Within PBEsol on rescaled r2SCAN geometries, the H_i-O_i defect pair in RuAl (ruthenium aluminide) [Pm-3m] (CsCl-type structure, 108-site supercell) (remark: not checked against measurements) is found to have a binding energy (of the most stable configuration found, positive if they attract) of 0.015 eV.

Within harmonic transition-state theory on optB88-vdW//rev-vdW-DF2, the reaction MoO(PhMe)* → MoO* + PhMe* on Mo(110) (remark: the same calculation in rev-vdW-DF2 missed its lab check on barriers; an adsorbate's ring lies on the surface, and has nearly left its metal; the saddle has no imaginary mode on a rigid slab) is found to have a log10 of the forward rate constant in s⁻¹ (200 °C) of 4.0, a log10 of the forward rate constant in s⁻¹ (300 °C) of 5.6 and a log10 of the forward rate constant in s⁻¹ (400 °C) of 6.7.

An O atom (bonded to 3 In and 1 Ga; 3.89 Å from the defect) at an O vacancy holding one H (charge -1; as H on metal; the missing O was bonded to 1 In, 1 Ga and 1 Zn; nearest metals In at 1.9 Å, Ga at 2.0 Å, Zn at 2.4 Å, In at 2.5 Å and Ga at 3.0 Å) in a-In–Ga–Zn–O with cation ratio In:Ga:Zn = 3:2:1 was studied in r2SCAN (remark: not checked against measurements; a learned potential made the glass; it may ionize in a larger cell; metals trap two of the electrons, and in HSE06 such forms are almost never as stable as charge +1; includes a lasting rearrangement of the glass; without the cell's charged background, about 0.2 eV higher per unit of positive charge; with the core hole its sign may differ), where its initial-state O 1s binding-energy shift (relative to its element's mean in the defect-free film) equals -0.02 eV and its initial-state O 1s binding-energy shift (relative to the same atom without the defect) equals -0.26 eV.

the ligand-exchange pathway from RhHCl2 + SiH4 to RhH2Cl + SiH3Cl in the gas phase was studied in transition-state theory with Eckart tunneling on PBE0-D3(BJ)//ωB97X-D3(BJ) (remark: not checked against measurements; the pair may lose H2 instead; needs a change of spin, so may be far slower; a path in another spin may be far faster), where its log10 of the rate constant in cm³ molecule⁻¹ s⁻¹ (100 °C, triplet path, high-pressure limit) equals -21.3, its log10 of the rate constant in cm³ molecule⁻¹ s⁻¹ (200 °C, triplet path, high-pressure limit) equals -19.6, its log10 of the rate constant in cm³ molecule⁻¹ s⁻¹ (300 °C, triplet path, high-pressure limit) equals -18.5 and its log10 of the rate constant in cm³ molecule⁻¹ s⁻¹ (400 °C, triplet path, high-pressure limit) equals -17.7.

Within r2SCAN ΔSCF on r2SCAN+rVV10 geometries, an O atom (in OH; bonded to H, and to 3 Rh of the surface) of the adsorbed product of the step H2O → OH* + H* (H2O dissociates at a bond to H) on pristine rhodium (111) substrate (adsorbed at a surface density of 1.01 × 10¹⁴ per cm²) (remark: not checked against measurements; the product may have lower forms) is found to have a core-level O 1s binding-energy shift (relative to O bonded to 2 H in gaseous H2O, after adding the adsorbate-free surface's work function) of -3.57 eV, an initial-state part of the O 1s shift (relative to O bonded to 2 H in gaseous H2O, after adding the adsorbate-free surface's work function) of 1.83 eV and a final-state (screening) part of the O 1s shift (relative to O bonded to 2 H in gaseous H2O, after adding the adsorbate-free surface's work function) of -5.40 eV.

Within PBEsol ΔSCF on r2SCAN+rVV10 geometries, a Sn atom (in C6H18N3Sn; bonded to 3 N) of the adsorbed product of the step Sn(NMe2)4 → Sn(NMe2)3* + NMe2* on clean TiN(100) (adsorbed at a surface density of 0.86 × 10¹⁴ per cm²) (remark: not checked against measurements; the product may have lower forms) is found to have a core-level Sn 3d5/2 binding-energy shift (relative to Sn bonded to 4 N in gaseous Sn(NMe2)4, after adding the adsorbate-free surface's work function) of -1.88 eV.

An O atom (of a hydroxyl; neighbours Zn at 1.98 Å (which has 4 O), In at 2.10 Å (5 O); H at 0.973 Å; 0.97 Å from the defect) at interstitial H (charge +1; as a hydroxyl; nearest metals Zn at 2.4 Å, In at 2.6 Å, In at 2.7 Å, In at 2.8 Å and In at 3.4 Å) in a-In–Ga–Zn–O with cation ratio In:Ga:Zn = 3:1:1 was studied in r2SCAN ΔSCF (remark: a learned potential made the glass; without the cell's charged background, about 0.2 eV higher per unit of positive charge), where its core-level O 1s binding-energy shift (relative to its element's mean in the defect-free film) equals 1.57 eV.

the reaction Ru(acac)2(CO)2* → Ru(acac)(CO)2* + acac* on Ru(0001) precovered with 5.0 CH3 per nm² (1.59 nm² cell, acac: acetylacetonate) was studied in optB88-vdW//rev-vdW-DF2 (remark: the same calculation in rev-vdW-DF2 missed its lab check on clean surfaces' barriers), where its activation barrier from the adsorbed reactant equals 1.48 eV.

Ta-doped cubic SrTiO3 (Pm-3m) with 6.25% of the Ti sites substituted (1.0×10²¹ cm⁻³) (neutral dopants in a periodic supercell, undoped r2SCAN lattice parameters, without SOC) was studied in r2SCAN (remark: not checked against measurements; forms that distort the whole host were lower), where its Fermi level above the conduction band edge equals 0.156 eV.

An Y-on-Ti substitution in TiSi2 (titanium disilicide) [Cmcm] was studied in r2SCAN (remark: not checked against measurements), where its solution energy (against bulk Y and bulk Ti) equals 1.26 eV.

Within LDA on PBEsol geometries, anti-site disordering in Al3Cu2 [P-3m1] (LRO parameter 0.75, ordered = 1, random = 0) (remark: a cell changed shape, which a film might not allow) is found to have a density of states at the Fermi level of 0.30 states/(eV atom) and an energy above the perfect crystal of 0.074 eV/atom.

Within HSE06+D3(BJ)//r2SCAN+rVV10, an adsorbed Ni monomer on fully F-capped Si(111) (one F per topmost Si) (remark: the same calculation in r2SCAN+rVV10 missed its lab check on metal adatoms; it lies within the top layers, so is no ordinary adatom; an idealized termination) is found to have an adsorption energy from the free atom (negative if bound) of -3.167 eV.

Within RPBE//r2SCAN+rVV10, the reaction BH2* → BH* + H* (decomposition of an adsorbed fragment; the group's H moves to a surface C atom that is bonded to its site) at the two atoms of one dimer (C-BH2 and bare C) on otherwise H-covered diamond(001)-2×1 (1.01 nm² cell) (remark: r2SCAN+rVV10 missed its lab check on barriers; the surface rearranged as it relaxed) is found to have an activation barrier of 1.10 eV.

An O atom (bonded to 4 Zn at 1.97 to 1.99 Å) in amorphous In-Zn oxide (In:Zn = 1:5) (defect-free, quenched sample 3) was studied in r2SCAN (remark: such values missed their lab check; a learned potential made the glass), where its quadrupole coupling C_Q of ¹⁷O equals 1.13 MHz and its field-gradient asymmetry η equals 0.78.

One impact of a neutral 50 eV Ar atom on surface-fluorinated monoclinic HfO2(-111) (F areal density 18.3 nm⁻²) (normal-incidence trajectory aimed 0.1 Å off the highest atom (F), 0.08 Å from F at height 1.8 Å above the top and 0.69 Å from top-level Hf, slab at 0 K, depths from the highest host atom, positive downward) was studied in r2SCAN molecular dynamics (remark: one trajectory, not a mean), where its depth of the projectile (at 0.8 fs) equals -5.00 Å, its depth of the projectile (at 5 fs) equals -4.35 Å, its depth of the projectile (at 9.2 fs) equals -3.70 Å, its depth of the projectile (at 13.7 fs) equals -3.06 Å, its depth of the projectile (at 17.1 fs) equals -2.69 Å and its depth of the projectile (at 22.4 fs) equals -2.40 Å.

Al on Ge's site next to Si on Ge's site in alpha-quartz GeO2 [P3121] (charge 0, spin 1/2, about C1 symmetry, nucleus: Ge with 4 O at 1.72 to 1.82 Å, 1.82 Å from the atom with the most spin) was studied in PBEsol on HSE06 geometries (remark: HSE06, which gave the structure, may spread the hole too far), where its quadrupole coupling eQVzz/h of ⁷³Ge equals -24.7 MHz and its net spin on the atom (in its Voronoi cell) equals -0.005 electrons.

Within LC-ωPBE-D3(BJ)/SMD//B3LYP-D4, Si–Si scission by aqueous N(CH3)4⁺/OH⁻ in SiH2(OH)-SiH3 (Si cluster model) (associative reaction path, 1 M etchant as a preformed complex, 3 added explicit waters) (remark: this method missed its lab check; the change with temperature is unreliable) is found to have a log10 of the Eyring rate per bond in s⁻¹ (80 °C, 1 mol/L of preassociated etchant) of 4.3.

gaseous Ti(NH2)4 (name: tetraamidotitanium) was studied in binary-encounter-Bethe (BEB) theory on G0W0 levels//ωB97X-D3(BJ) (remark: not checked against measurements), where its total electron-impact ionization cross section at 70 eV equals 16.2 Å², its total electron-impact ionization cross section at 100 eV equals 15.9 Å², its total electron-impact ionization cross section at 200 eV equals 12.8 Å², its total electron-impact ionization cross section at 500 eV equals 7.61 Å² and its total electron-impact ionization cross section at 1000 eV equals 4.63 Å².

Within r2SCAN, a H–O defect pair (H_i–O_P) in GaP (gallium phosphide) (defect charge 0, point group C3v) (remark: the cell may be too small) is found to have a bond length H-Ga (at the defect, 64-site cell, one k-point) of 1.532 Å, a bond length O-H (at the defect, 64-site cell, one k-point) of 1.955 Å and a net spin moment of 0 μB.

Within r2SCAN+rVV10//rev-vdW-DF2, cyclo[CCHCHCHCH] adsorbed on Al/Ir-terminated IrAl(110) precovered with 4.9 AlCl per nm² (in-plane cell area 1.02 nm²) (remark: the same calculation in rev-vdW-DF2 missed its lab check on clean surfaces; the layer rearranges into a higher form than its reference, and a lower one may exist) is found to have a formation energy (against CH4(g) and H2(g)) of 6.82 eV and a change in adsorption energy from the clean surface (positive if weaker) of 0.42 eV.

N on O's site near the interface of amorphous SiO2 on amorphous InGaZnO4 (1.3 Å into the amorphous InGaZnO4 from interface 1) was studied in TASK (remark: one site in one model; the glass itself may hold the carrier; includes a wider rearrangement of the stack; an unsure charge correction; its depth differs with its charge; the same calculation in HSE06 missed its lab check), where its transition level above valence band of amorphous InGaZnO4 (+3/0) equals 0.91 eV and its transition level above valence band of amorphous InGaZnO4 (+2/0) equals 0.63 eV.

Within PBEsol, a single Nb adatom at a densely packed step edge of Cu(100) (remark: the same calculation in r2SCAN+rVV10 missed its lab check on metal adatoms; the adatom is metastable, as it's lower once it enters or rearranges the surface; functionals disagree on its spin) is found to have an adsorption energy at the step's foot, from the free atom (negative if bound) of -5.241 eV.

Al(CH3CH(CH2)CH3)2(Me-amd) adsorbed on Al-terminated NiAl(100) (Me-amd: N,N'-dimethylacetamidinate) was studied in rev-vdW-DF2 (remark: this method missed its lab check; some starts fell apart, so it may be short-lived), where its adsorption energy (negative if bound) equals -3.08 eV and its formation energy (against Al(s), CH4(g), NH3(g) and H2(g)) equals 5.36 eV.

Within LAK on r2SCAN geometries, GaAlAs2:Se (P-4m2, [Se] = 3.4×10²⁰ cm⁻³, 1.56% of As sites) (long-range-ordered alloy, regularly spaced neutral dopants, constrained to the pristine r2SCAN cell, no SO coupling) (remark: not checked against measurements) is found to have a calculated band gap of the undoped host of 1.812 eV.

Within RPBE, a Cd-on-Zr substitution in rocksalt zirconium nitride [Fm-3m] (remark: not checked against measurements) is found to have a relaxation volume of 3.2 Å³, a slope of the formation energy with tensile biaxial strain in the (001) plane of -73 meV/% and a slope of the formation energy with tensile strain under uniaxial stress along [100] of -30 meV/%.

splitting of CHCCH(CH)O* into co-products CHCHO* and CHC* on the (100) face of iridium was studied in harmonic transition-state theory on optB88-vdW//rev-vdW-DF2 (remark: the same calculation in rev-vdW-DF2 missed its lab check on barriers), where its log10 of the forward rate constant in s⁻¹ (200 °C) equals 7.2, its log10 of the forward rate constant in s⁻¹ (300 °C) equals 8.4, its log10 of the forward rate constant in s⁻¹ (400 °C) equals 9.2 and its log10 of the backward rate constant in s⁻¹ (300 °C, per site at unit coverages) equals 0.7.

Within r2SCAN with HSE06 band edges, Ni on Al's site in Ga3AlP4 [P-43m] (an ordered alloy) (remark: such peaks were too low in GaN; this method missed its lab check on levels) is found to have an emission peak if radiative (electron capture at charge 0) of 1.19 eV.

an unsupported 5-cation-layer ZrO2 (101) slab cleaved from the tetragonal P42/nmc phase (indexed with a = 3.6 Å, b = 3.6 Å, c = 5.2 Å, coverage of 3 NH3 per 45 Å² on each surface) was studied in r2SCAN+rVV10 (remark: not checked against measurements), where its change from the bulk in the spacing between cation layers 1 and 2 (counted from the surface, mean of both faces) equals 0.5 % and its change from the bulk in the spacing between cation layers 2 and 3 (counted from the surface, mean of both faces) equals 0.3 %.

Within HSE06, an N DB (two Si backbonds) + F near the Si3N4/Si(001) interface (depth in a-Si3N4 = 4.1 Å, relative to interface 2) (remark: one site in one model; the site was built around H, so may be tight; a lower structure may be missing; not checked against measurements) is found to have a binding energy (positive if bound) relative to a free F atom (charge 0 before and after) of 1.66 eV, a binding energy (positive if bound) relative to a free F atom (Fermi level at the VBM of Si) of 1.38 eV, a binding energy (positive if bound) relative to a free F atom (Fermi level at mid-gap of Si) of 0.82 eV and a binding energy (positive if bound) relative to a free F atom (Fermi level at the CBM of Si) of 0.25 eV.

The reaction Si-H + HCl → Si-Cl + H2 of one molecule with one Si-H bond in hydrogenated amorphous silicon (a-Si:H) containing 10% hydrogen (H12Si108 supercell) (bond with min. ETS among those tested) was studied in r2SCAN on r2SCAN+rVV10 geometries (remark: barely checked against measurements; a learned potential made the glass; probably about 0.2 eV too low, to judge by coupled cluster on molecules; a higher saddle may lie on the way), where its activation barrier (from the molecule's lowest state beside the bond) equals 1.03 eV.

An O atom (bonded to 3 In and 1 Zn; 2.94 Å from the defect) at an O vacancy (charge +2; the missing O was bonded to 3 In and 2 Zn; nearest metals In at 2.3 Å, Zn at 2.5 Å, In at 2.5 Å, Zn at 2.5 Å and In at 2.6 Å) in a-In–Ga–Zn–O with cation ratio In:Ga:Zn = 4:1:1 was studied in LAK on r2SCAN geometries (remark: such values missed their lab check; a learned potential made the glass; includes a lasting rearrangement of the glass), where its quadrupole coupling C_Q of ¹⁷O equals -2.21 MHz.

As on N's site next to Li on Ga's site in wurtzite GaN [P63mc] (charge +1, spin 1/2, about C1 symmetry, nucleus: N with 3 Ga at 1.89 to 1.91 Å and 1 Li at 1.93 Å, 2.84 Å from the atom with the most spin) was studied in PBEsol on HSE06 geometries (remark: a lower, rearranged state exists), where its isotropic ¹⁴N hyperfine coupling a equals 13.7 MHz, its axial ¹⁴N hyperfine coupling b (A∥ = a + 2b) equals 5.06 MHz, its quadrupole coupling eQVzz/h of ¹⁴N equals -1.28 MHz and its net spin on the atom (in its Voronoi cell) equals 0.105 electrons.